4H-SiC, doped with 10^20.2 cm⁻³ Al, grown at 1600 °C with anion share 1 | VASP (PBEsol with hybrid band edges) (remark: in holes, at the solubility limit) | base-10 logarithm of the doping limit per cm³: 17.01